Simulation summary

- MgZnO2 (space group Pmc21), Gd on Mg's site, an ordered alloy: HSE06 + a hydrogenic model with r2SCAN's band mass (remark: the host's gap may be too narrow; this method missed its lab check; 4f levels left out) (+/0) donor level above the valence band 3.78 eV, donor ionization energy (+/0) 0.08 eV